Relaxed structures from a DFT study of Cd on Ga's site next to Te on P's site in GaP (F-43m)

They can include metastable forms and reference structures, such as a clean host or a free molecule. Learned potentials proposed many of the starting structures, and made any amorphous part.

A periodic cell (CdGa127P127Te), relaxed in HSE06:
256
Lattice="-10.9302 10.9302 10.9302 10.9302 -10.9302 10.9302 10.9302 10.9302 -10.9302" pbc="T T T"
Ga 10.785 8.038 -8.038
P 12.303 6.78 -6.781
P 9.523 9.575 -6.798
Ga 10.925 5.427 -5.427
Ga 8.171 8.194 -5.439
P 6.835 4.102 -4.102
P 12.3 4.078 -4.078
P 4.101 6.839 -4.102
P 9.561 6.828 -4.094
P 6.816 9.569 -4.085
Ga 5.466 2.739 -2.738
Ga 10.929 2.719 -2.72
Ga 16.399 2.729 -2.729
Ga 8.196 5.464 -2.728
Ga 13.663 5.462 -2.728
Ga 5.458 8.2 -2.725
Ga 10.927 8.194 -2.728
Ga 8.197 10.931 -2.732
Ga 5.466 13.658 -2.734
P 6.831 1.37 -1.369
P 12.299 1.361 -1.361
P 17.768 1.367 -1.366
P 4.128 4.132 -1.372
P 9.565 4.098 -1.365
P 15.029 4.1 -1.366
P 6.842 6.845 -1.367
P 12.296 6.832 -1.366
P 4.093 9.565 -1.361
P 9.567 9.568 -1.367
P 1.362 12.297 -1.364
P 6.833 12.295 -1.366
P 4.102 15.024 -1.37
Ga 5.477 -0.002 0.002
Ga 10.931 -0.001 0.001
Ga 16.398 0.005 -0.005
Ga 8.199 2.733 -0.001
Ga 13.665 2.734 0.001
Ga 2.75 2.775 -0.023
Ga 5.481 5.486 -0.003
Ga 10.93 5.465 0.001
Ga 2.729 8.195 0
Ga 8.204 8.206 0.002
Ga 0 10.929 0.001
Ga 5.465 10.929 0
Ga 2.736 13.657 -0.004
Ga 0.003 16.383 0.002
Te 1.412 -1.411 1.411
P 6.84 -1.366 1.366
P 12.298 -1.363 1.362
P 17.758 -1.365 1.365
P 4.133 1.409 1.355
P 9.563 1.364 1.362
P 15.03 1.368 1.366
P 1.365 4.104 1.365
P 6.846 4.115 1.361
P 12.297 4.099 1.365
P 4.099 6.833 1.365
P 9.569 6.837 1.365
P 1.362 9.562 1.363
P 6.831 9.565 1.367
P -1.364 12.297 1.362
P 4.099 12.295 1.366
P 1.366 15.02 1.365
Ga 5.482 -2.731 2.73
Ga 10.931 -2.724 2.724
Ga 16.394 -2.73 2.73
Ga 8.202 0.003 2.736
Ga 13.665 0 2.729
Ga 19.087 0.023 2.749
Ga 10.932 2.727 2.725
Ga 16.388 2.739 2.736
Ga 5.492 2.76 2.736
Ga 2.73 5.467 2.73
Ga 8.206 5.472 2.731
Ga 13.659 5.468 2.732
Ga -0.001 8.195 2.729
Ga 5.462 8.199 2.729
Ga 10.929 8.201 2.735
Ga 2.724 10.929 2.724
Ga 8.197 10.93 2.735
Ga -0.003 13.658 2.736
Ga 5.468 13.658 2.733
Ga 2.73 16.377 2.73
Ga -0.023 2.775 2.75
Ga 2.891 0.146 2.891
P 6.835 -4.101 4.101
P 12.298 -4.084 4.084
P 17.757 -4.1 4.099
P 4.15 -1.372 4.149
P 9.565 -1.366 4.099
P 15.027 -1.365 4.098
P 1.356 1.408 4.132
P 6.837 1.369 4.102
P 12.295 1.361 4.093
P 17.729 1.372 4.128
P -1.372 4.132 4.129
P 4.1 4.104 4.1
P 9.564 4.088 4.085
P 15.021 4.102 4.101
P -4.103 6.839 4.101
P 1.365 6.833 4.099
P 6.828 6.83 4.092
P 12.295 6.832 4.097
P -1.362 9.565 4.093
P 4.084 9.563 4.084
P 9.562 9.565 4.1
P 1.366 12.295 4.099
P 6.83 12.296 4.1
P -1.369 15.024 4.102
P 4.101 15.025 4.101
Ga 10.931 -5.443 5.443
Ga 10.927 5.45 5.445
Ga 5.442 10.929 5.443
Ga 5.468 -5.468 5.468
Ga 16.392 -5.465 5.465
Ga 2.73 -2.73 5.482
Ga 8.202 -2.733 5.468
Ga 13.662 -2.729 5.462
Ga 0.003 -0.002 5.477
Ga 5.503 0.005 5.503
Ga 10.931 0 5.465
Ga 16.374 0.002 5.481
Ga -2.738 2.738 5.466
Ga 8.202 2.734 5.466
Ga 13.66 2.724 5.458
Ga 2.736 2.76 5.492
Ga -0.003 5.486 5.481
Ga 5.465 5.469 5.466
Ga -2.725 8.2 5.458
Ga 2.729 8.199 5.462
Ga 8.191 8.195 5.458
Ga 0 10.929 5.465
Ga -2.734 13.658 5.466
Ga 2.733 13.658 5.468
P 6.832 -6.833 6.833
P 12.302 -6.792 6.792
P 4.101 -4.101 6.835
P 9.564 -4.099 6.831
P 1.366 -1.365 6.84
P 12.295 -1.367 6.831
P -1.369 1.369 6.831
P 4.102 1.369 6.837
P 9.565 1.365 6.833
P 15.015 1.366 6.842
P -4.102 4.102 6.835
P 1.361 4.115 6.846
P 6.829 4.095 6.829
P 12.291 4.085 6.815
P -1.367 6.845 6.842
P 4.092 6.83 6.829
P 9.558 6.802 6.799
P -4.085 9.569 6.816
P 1.366 9.565 6.832
P 6.792 9.558 6.792
P -1.366 12.295 6.833
P 4.099 12.296 6.831
P 6.852 -1.37 6.852
Ga 10.955 -8.157 8.158
Ga 8.201 -5.469 8.202
Ga 13.666 -5.457 8.191
Ga 5.467 -2.733 8.202
Ga 10.93 -2.735 8.197
Ga 2.736 0.003 8.202
Ga 8.21 0.001 8.21
Ga 13.655 -0.002 8.203
Ga -0.001 2.733 8.198
Ga 5.466 2.734 8.202
Ga 10.93 2.732 8.197
Ga 13.665 5.439 8.171
Ga -2.728 5.464 8.196
Ga 2.731 5.472 8.206
Ga 8.192 5.464 8.192
Ga -5.439 8.194 8.17
Ga 0.001 8.205 8.204
Ga 5.458 8.195 8.191
Ga 10.907 8.181 8.157
Ga -2.732 10.931 8.197
Ga 2.734 10.93 8.197
Ga 8.157 10.905 8.158
P 12.405 -9.45 9.45
P 12.285 6.798 9.523
P 9.451 9.457 9.452
P -6.798 9.575 9.522
P 9.563 -6.838 9.564
P 6.83 -4.099 9.564
P 12.295 -4.1 9.562
P 4.098 -1.366 9.565
P 9.569 -1.37 9.569
P 1.362 1.364 9.563
P 6.832 1.365 9.566
P -1.365 4.098 9.565
P 4.085 4.088 9.564
P 9.561 4.099 9.561
P -4.094 6.828 9.561
P 1.365 6.837 9.569
P 6.799 6.802 9.559
P -1.367 9.568 9.566
P 4.1 9.565 9.562
Cd 10.733 -10.731 10.733
Ga -8.038 8.039 10.784
Ga 10.925 -5.467 10.926
Ga 5.442 -5.442 10.931
Ga 2.723 -2.724 10.931
Ga 8.196 -2.735 10.931
Ga 0.001 -0.001 10.931
Ga 5.465 0 10.931
Ga -2.72 2.719 10.929
Ga 2.725 2.727 10.932
Ga 8.197 2.732 10.93
Ga -5.427 5.426 10.924
Ga 5.444 5.449 10.928
Ga 0.001 5.465 10.931
Ga -2.728 8.194 10.927
Ga 2.735 8.201 10.93
Ga 8.157 8.181 10.907
Ga 8.157 -8.157 10.956
P 6.791 -6.792 12.303
P 4.083 -4.084 12.298
P 9.562 -4.1 12.296
P 1.362 -1.363 12.298
P 6.831 -1.367 12.295
P -1.361 1.361 12.3
P 4.093 1.361 12.296
P -4.078 4.077 12.3
P 1.365 4.099 12.297
P 6.815 4.084 12.291
P -6.781 6.78 12.302
P -1.366 6.831 12.296
P 4.097 6.832 12.295
P 9.524 6.798 12.285
P 9.451 -9.45 12.405
Ga 8.191 -5.458 13.666
Ga 5.461 -2.729 13.662
Ga 2.728 0 13.665
Ga 8.203 -0.002 13.655
Ga 0 2.733 13.665
Ga 5.458 2.725 13.661
Ga 8.171 5.439 13.665
Ga -2.728 5.462 13.663
Ga 2.732 5.468 13.659
P 4.098 -1.365 15.028
P 1.365 1.368 15.03
P 6.842 1.366 15.015
P -1.366 4.1 15.03
P 4.1 4.102 15.022
Ga 5.465 -5.465 16.392
Ga 2.73 -2.73 16.394
Ga -0.005 0.005 16.398
Ga 5.48 0.003 16.375
Ga -2.729 2.729 16.4
Ga 2.735 2.74 16.388
P 4.128 1.372 17.729
P 4.099 -4.1 17.757
P 1.365 -1.365 17.758
P -1.367 1.367 17.768
Ga 2.75 0.023 19.086

A periodic cell (CdGa127P127Te), relaxed in DD-r2SCAN (10.7% exact exchange):
256
Lattice="-10.8878 10.8878 10.8878 10.8878 -10.8878 10.8878 10.8878 10.8878 -10.8878" pbc="T T T"
Ga 10.743 8.007 -8.006
P 12.254 6.753 -6.753
P 9.486 9.537 -6.771
Ga 10.881 5.405 -5.405
Ga 8.138 8.162 -5.417
P 6.808 4.085 -4.085
P 12.252 4.062 -4.061
P 4.084 6.812 -4.085
P 9.523 6.802 -4.077
P 6.789 9.532 -4.068
Ga 5.445 2.727 -2.727
Ga 10.886 2.709 -2.709
Ga 16.336 2.718 -2.717
Ga 8.164 5.443 -2.717
Ga 13.61 5.441 -2.716
Ga 5.436 8.168 -2.713
Ga 10.884 8.162 -2.717
Ga 2.714 10.886 -2.715
Ga 8.165 10.888 -2.721
Ga 5.445 13.605 -2.723
P 6.804 1.364 -1.363
P 12.252 1.355 -1.355
P 17.699 1.361 -1.361
P 4.113 4.116 -1.366
P 9.527 4.082 -1.359
P 14.971 4.084 -1.36
P 1.36 6.803 -1.362
P 6.815 6.819 -1.361
P 12.248 6.805 -1.36
P 4.077 9.528 -1.355
P 9.529 9.531 -1.361
P 1.357 12.249 -1.358
P 6.806 12.247 -1.36
P 4.086 14.965 -1.364
Ga 5.455 -0.003 0.003
Ga 10.889 -0.001 0.001
Ga 16.334 0.004 -0.004
Ga 8.166 2.722 0
Ga 13.612 2.723 0.001
Ga 2.74 2.763 -0.022
Ga 10.888 5.444 0.002
Ga 5.46 5.465 -0.002
Ga 2.718 8.163 0
Ga 8.172 8.174 0.002
Ga 0 10.886 0.001
Ga 5.444 10.886 0.001
Ga 2.725 13.605 -0.003
Ga 0.002 16.32 0.003
Te 1.404 -1.405 1.405
P 6.813 -1.361 1.361
P 12.25 -1.357 1.357
P 17.689 -1.36 1.361
P 4.117 1.402 1.351
P 9.526 1.358 1.358
P 14.972 1.362 1.361
P 1.36 4.086 1.361
P 6.819 4.099 1.356
P 12.249 4.083 1.36
P -1.363 6.803 1.361
P 4.082 6.806 1.36
P 9.532 6.811 1.361
P 1.357 9.525 1.357
P 6.805 9.528 1.362
P -1.359 12.249 1.358
P 4.083 12.248 1.361
P 1.36 14.962 1.361
Ga 5.462 -2.72 2.721
Ga 10.888 -2.713 2.714
Ga 16.33 -2.72 2.72
Ga 8.17 0.003 2.726
Ga 13.612 0 2.719
Ga 19.012 0.022 2.741
Ga 5.47 2.749 2.726
Ga 10.889 2.716 2.714
Ga 16.324 2.728 2.725
Ga -0.022 2.763 2.741
Ga 2.719 5.445 2.72
Ga 13.606 5.447 2.722
Ga 8.174 5.451 2.72
Ga 0 8.163 2.719
Ga 5.44 8.167 2.719
Ga 10.887 8.169 2.725
Ga -2.716 10.886 2.714
Ga 2.713 10.887 2.714
Ga 8.165 10.887 2.725
Ga -0.004 13.605 2.726
Ga 5.447 13.604 2.723
Ga 2.72 16.314 2.721
Ga 2.881 0.145 2.881
P 6.809 -4.086 4.086
P 12.25 -4.068 4.068
P 17.688 -4.084 4.084
P 4.134 -1.367 4.135
P 9.527 -1.361 4.083
P 14.969 -1.36 4.083
P 1.35 1.402 4.117
P 6.81 1.364 4.087
P 12.248 1.356 4.077
P 17.66 1.366 4.113
P -1.367 4.116 4.113
P 4.084 4.088 4.084
P 9.527 4.072 4.069
P 14.963 4.086 4.085
P -4.086 6.812 4.085
P 1.359 6.806 4.083
P 6.802 6.803 4.076
P 12.247 6.805 4.082
P -1.356 9.528 4.077
P 4.067 9.526 4.068
P 9.525 9.527 4.085
P 1.36 12.248 4.083
P 6.804 12.248 4.084
P -1.365 14.965 4.087
P 4.085 14.967 4.086
Ga 5.447 -5.447 5.447
Ga 10.889 -5.421 5.421
Ga 16.328 -5.444 5.445
Ga 8.171 -2.722 5.447
Ga 13.609 -2.718 5.441
Ga 10.889 0 5.444
Ga -2.728 2.727 5.445
Ga 8.171 2.723 5.446
Ga 13.607 2.714 5.437
Ga 5.444 5.448 5.444
Ga 10.885 5.428 5.423
Ga -2.714 8.168 5.437
Ga 2.718 8.167 5.441
Ga 8.159 8.163 5.437
Ga 0 10.886 5.444
Ga 5.421 10.887 5.421
Ga -2.724 13.605 5.446
Ga 2.722 13.604 5.447
Ga 2.72 -2.72 5.462
Ga 0.002 -0.003 5.456
Ga 5.482 0.006 5.483
Ga 16.31 0.002 5.46
Ga 2.725 2.749 5.471
Ga -0.003 5.465 5.46
P 6.806 -6.807 6.807
P 12.254 -6.765 6.765
P 4.085 -4.086 6.809
P 9.527 -4.084 6.805
P 1.36 -1.361 6.814
P 6.826 -1.364 6.826
P 12.247 -1.362 6.806
P -1.364 1.364 6.805
P 4.086 1.364 6.811
P 9.528 1.36 6.807
P 14.957 1.361 6.816
P -4.086 4.086 6.809
P 1.356 4.099 6.82
P 6.802 4.079 6.803
P 12.243 4.068 6.789
P -1.361 6.819 6.816
P 4.075 6.803 6.802
P 9.521 6.775 6.772
P -4.069 9.532 6.789
P 1.361 9.528 6.806
P 6.765 9.521 6.765
P -1.361 12.247 6.807
P 4.083 12.248 6.805
Ga 10.913 -8.125 8.126
Ga 13.613 5.417 8.139
Ga 10.866 8.148 8.125
Ga -5.417 8.162 8.139
Ga 8.125 10.862 8.126
Ga 8.17 -5.449 8.17
Ga 13.612 -5.437 8.16
Ga 5.447 -2.722 8.172
Ga 10.888 -2.724 8.166
Ga 2.725 0.003 8.171
Ga 8.179 0.001 8.179
Ga -0.001 2.722 8.167
Ga 5.445 2.723 8.171
Ga 10.887 2.721 8.166
Ga -2.717 5.443 8.165
Ga 8.16 5.443 8.161
Ga 2.72 5.451 8.174
Ga 0.001 8.174 8.172
Ga 5.437 8.163 8.16
Ga -2.722 10.888 8.166
Ga 2.724 10.887 8.166
P 12.359 -9.413 9.413
P 9.412 9.417 9.413
P 9.526 -6.812 9.527
P 6.804 -4.084 9.528
P 4.083 -1.361 9.528
P 9.532 -1.364 9.533
P 1.357 1.358 9.527
P 6.806 1.36 9.529
P -1.36 4.082 9.528
P 4.069 4.072 9.527
P 9.524 4.083 9.524
P -4.077 6.802 9.524
P 1.36 6.811 9.533
P 6.772 6.775 9.522
P 12.238 6.771 9.486
P -6.771 9.537 9.486
P -1.362 9.531 9.53
P 4.084 9.527 9.526
Cd 10.685 -10.686 10.686
Ga -8.007 8.007 10.744
Ga 8.125 -8.125 10.914
Ga 5.421 -5.421 10.889
Ga 10.883 -5.447 10.884
Ga 2.713 -2.713 10.889
Ga 8.165 -2.724 10.889
Ga 0 -0.001 10.89
Ga 5.444 0 10.89
Ga -2.709 2.709 10.887
Ga 2.714 2.716 10.89
Ga 8.165 2.721 10.888
Ga -5.406 5.405 10.882
Ga 0.001 5.444 10.889
Ga 5.423 5.428 10.886
Ga 8.124 8.148 10.866
Ga -2.717 8.162 10.885
Ga 2.724 8.169 10.888
P 6.805 -1.362 12.248
P 4.077 1.356 12.248
P 1.359 4.083 12.25
P 6.789 4.068 12.244
P -1.36 6.805 12.249
P 4.081 6.805 12.248
P 9.486 6.771 12.239
P 6.765 -6.765 12.255
P 4.067 -4.068 12.25
P 1.357 -1.357 12.251
P -1.356 1.355 12.252
P -4.062 4.062 12.253
P -6.754 6.753 12.255
P 9.412 -9.413 12.359
Ga 8.159 -5.437 13.613
Ga 5.44 -2.718 13.61
Ga 2.718 0 13.613
Ga 0 2.723 13.612
Ga 5.436 2.714 13.608
Ga -2.717 5.441 13.611
Ga 2.721 5.447 13.607
Ga 8.138 5.417 13.614
P 4.082 -1.36 14.97
P 1.36 1.362 14.973
P 6.815 1.361 14.957
P -1.361 4.084 14.972
P 4.084 4.086 14.964
Ga 5.444 -5.444 16.328
Ga 2.719 -2.72 16.331
Ga -0.005 0.004 16.335
Ga 5.46 0.002 16.311
Ga -2.718 2.718 16.337
Ga 2.725 2.728 16.325
P 4.084 -4.084 17.688
P 1.36 -1.36 17.69
P -1.361 1.361 17.7
P 4.113 1.366 17.66
Ga 2.74 0.022 19.013

A periodic cell (CdGa127P127Te), relaxed in r2SCAN:
256
Lattice="-10.9039 10.9039 10.9039 10.9039 -10.9039 10.9039 10.9039 10.9039 -10.9039" pbc="T T T"
Ga 10.758 8.018 -8.018
P 12.273 6.763 -6.763
P 9.499 9.551 -6.78
Ga 10.897 5.413 -5.413
Ga 8.15 8.174 -5.424
P 6.818 4.092 -4.091
P 12.27 4.068 -4.067
P 4.09 6.822 -4.091
P 9.537 6.811 -4.083
P 6.798 9.546 -4.074
Ga 5.453 2.731 -2.731
Ga 10.902 2.713 -2.712
Ga 16.36 2.722 -2.721
Ga 13.63 5.449 -2.72
Ga 8.176 5.451 -2.72
Ga 5.444 8.18 -2.717
Ga 10.9 8.174 -2.721
Ga 2.718 10.902 -2.719
Ga 8.177 10.904 -2.725
Ga 5.453 13.625 -2.727
P 6.814 1.366 -1.366
P 12.27 1.357 -1.357
P 17.726 1.363 -1.363
P 4.119 4.122 -1.368
P 9.541 4.087 -1.361
P 14.993 4.09 -1.362
P 1.362 6.813 -1.364
P 6.825 6.829 -1.362
P 12.266 6.815 -1.362
P 4.083 9.542 -1.357
P 9.543 9.545 -1.363
P 1.359 12.267 -1.36
P 6.816 12.265 -1.362
P 4.092 14.987 -1.366
Ga 5.463 -0.003 0.003
Ga 10.905 -0.001 0.001
Ga 16.358 0.005 -0.004
Ga 8.178 2.726 0
Ga 13.632 2.727 0.001
Ga 2.744 2.767 -0.022
Ga 5.468 5.473 -0.002
Ga 10.904 5.452 0.002
Ga 2.722 8.175 0
Ga 8.184 8.186 0.002
Ga 0 10.902 0.001
Ga 5.452 10.902 0.001
Ga 2.729 13.625 -0.003
Ga 0.002 16.344 0.003
Te 1.404 -1.404 1.405
P 6.823 -1.363 1.363
P 12.268 -1.359 1.359
P 17.715 -1.362 1.362
P 4.123 1.404 1.353
P 9.54 1.36 1.36
P 14.994 1.364 1.363
P 1.362 4.092 1.362
P 6.829 4.105 1.358
P 12.267 4.089 1.362
P -1.365 6.813 1.363
P 4.088 6.816 1.362
P 9.546 6.821 1.363
P 1.359 9.539 1.359
P 6.815 9.542 1.364
P -1.361 12.267 1.36
P 4.089 12.266 1.363
P 1.362 14.984 1.363
Ga 5.47 -2.724 2.725
Ga 10.905 -2.717 2.717
Ga 16.354 -2.724 2.724
Ga 8.182 0.003 2.73
Ga 13.632 0 2.723
Ga 19.04 0.022 2.745
Ga 10.905 2.72 2.718
Ga 16.348 2.732 2.729
Ga -0.022 2.767 2.745
Ga 5.479 2.753 2.73
Ga 2.723 5.453 2.724
Ga 8.186 5.459 2.724
Ga 13.626 5.455 2.726
Ga 0 8.175 2.723
Ga 5.448 8.178 2.723
Ga 10.903 8.182 2.729
Ga -2.72 10.902 2.718
Ga 2.717 10.903 2.717
Ga 8.177 10.903 2.729
Ga -0.004 13.625 2.73
Ga 5.455 13.624 2.727
Ga 2.724 16.338 2.725
Ga 2.885 0.145 2.886
P 6.819 -4.092 4.092
P 12.268 -4.074 4.074
P 17.713 -4.09 4.09
P 4.14 -1.369 4.141
P 9.541 -1.363 4.089
P 14.991 -1.362 4.089
P 1.352 1.404 4.124
P 6.82 1.366 4.093
P 12.266 1.358 4.083
P 17.685 1.368 4.12
P -1.369 4.122 4.119
P 4.09 4.094 4.09
P 9.541 4.078 4.075
P 14.985 4.092 4.091
P -4.092 6.822 4.091
P 1.361 6.816 4.089
P 6.812 6.813 4.082
P 12.265 6.815 4.088
P -1.358 9.542 4.083
P 4.073 9.54 4.074
P 9.539 9.541 4.091
P 1.362 12.266 4.089
P 6.814 12.266 4.09
P -1.367 14.987 4.093
P 4.091 14.989 4.092
Ga 10.905 -5.429 5.429
Ga 13.629 -2.722 5.449
Ga 13.627 2.718 5.445
Ga 10.901 5.436 5.431
Ga -2.718 8.18 5.445
Ga 2.722 8.178 5.449
Ga 8.171 8.175 5.445
Ga 5.428 10.902 5.429
Ga 5.455 -5.455 5.456
Ga 16.352 -5.452 5.452
Ga 2.724 -2.724 5.471
Ga 8.183 -2.726 5.455
Ga 0.002 -0.003 5.464
Ga 5.49 0.006 5.491
Ga 10.905 0 5.452
Ga 16.334 0.003 5.469
Ga -2.732 2.731 5.453
Ga 8.183 2.727 5.454
Ga 2.729 2.753 5.479
Ga -0.003 5.473 5.468
Ga 5.452 5.455 5.452
Ga 0 10.902 5.452
Ga -2.728 13.625 5.454
Ga 2.726 13.624 5.455
P 6.816 -6.817 6.817
P 12.272 -6.775 6.775
P 4.091 -4.092 6.82
P 9.541 -4.09 6.815
P 1.362 -1.363 6.824
P 6.836 -1.366 6.837
P 12.265 -1.364 6.816
P -1.366 1.366 6.815
P 4.092 1.366 6.821
P 9.542 1.362 6.817
P 14.978 1.363 6.826
P -4.092 4.092 6.819
P 1.357 4.105 6.83
P 6.812 4.085 6.813
P 12.261 4.074 6.799
P -1.363 6.829 6.826
P 4.081 6.813 6.812
P 9.535 6.785 6.782
P -4.075 9.546 6.799
P 1.363 9.542 6.816
P 6.774 9.535 6.775
P -1.363 12.265 6.817
P 4.089 12.266 6.815
Ga 10.93 -8.137 8.137
Ga 10.881 8.159 8.137
Ga 8.137 10.877 8.137
Ga 8.182 -5.457 8.183
Ga 13.633 -5.445 8.172
Ga 5.455 -2.726 8.184
Ga 10.904 -2.728 8.178
Ga 2.729 0.003 8.183
Ga 8.191 0.001 8.191
Ga -0.001 2.726 8.179
Ga 5.453 2.727 8.183
Ga 10.903 2.725 8.178
Ga 13.633 5.425 8.151
Ga -2.721 5.451 8.177
Ga 2.724 5.459 8.187
Ga 8.172 5.451 8.173
Ga -5.425 8.174 8.151
Ga 0.001 8.186 8.184
Ga 5.444 8.175 8.172
Ga -2.726 10.904 8.178
Ga 2.728 10.903 8.178
P 12.377 -9.426 9.427
P 9.426 9.43 9.427
P 9.541 -6.822 9.541
P 6.814 -4.09 9.542
P 4.089 -1.363 9.542
P 9.546 -1.366 9.547
P 1.359 1.36 9.541
P 6.816 1.362 9.543
P -1.361 4.088 9.542
P 4.075 4.078 9.541
P 9.538 4.089 9.538
P -4.083 6.811 9.538
P 1.362 6.821 9.547
P 6.782 6.785 9.536
P 12.256 6.781 9.5
P -1.364 9.545 9.544
P 4.09 9.541 9.54
P -6.781 9.551 9.5
Cd 10.698 -10.699 10.699
Ga -8.018 8.018 10.759
Ga 8.137 -8.137 10.93
Ga 10.899 -5.455 10.9
Ga 5.428 -5.429 10.906
Ga 2.717 -2.717 10.905
Ga 8.177 -2.728 10.905
Ga 0 -0.001 10.906
Ga 5.452 0 10.906
Ga -2.713 2.713 10.903
Ga 2.718 2.72 10.906
Ga 8.177 2.725 10.904
Ga -5.413 5.413 10.898
Ga 5.43 5.436 10.902
Ga 0.001 5.452 10.905
Ga -2.721 8.174 10.901
Ga 2.728 8.182 10.904
Ga 8.136 8.159 10.882
P 6.774 -6.775 12.273
P 4.073 -4.074 12.268
P 1.359 -1.359 12.269
P 6.815 -1.364 12.266
P -1.358 1.357 12.27
P 4.083 1.358 12.266
P -4.068 4.068 12.271
P 1.361 4.089 12.268
P 6.798 4.074 12.262
P -6.763 6.763 12.273
P -1.362 6.815 12.267
P 4.087 6.815 12.266
P 9.499 6.781 12.257
P 9.426 -9.426 12.378
Ga 8.171 -5.445 13.633
Ga 5.448 -2.722 13.63
Ga 2.722 0 13.633
Ga 0 2.727 13.632
Ga 5.444 2.718 13.628
Ga -2.721 5.449 13.631
Ga 8.15 5.425 13.634
Ga 2.725 5.455 13.627
P 4.088 -1.362 14.992
P 1.362 1.364 14.995
P 6.826 1.363 14.979
P -1.363 4.09 14.994
P 4.09 4.092 14.986
Ga 5.468 0.002 16.335
Ga 2.729 2.732 16.349
Ga 5.452 -5.452 16.353
Ga 2.723 -2.724 16.355
Ga -0.005 0.004 16.359
Ga -2.722 2.722 16.361
P 4.09 -4.09 17.714
P 1.362 -1.362 17.716
P -1.363 1.363 17.727
P 4.119 1.368 17.686
Ga 2.744 0.022 19.041
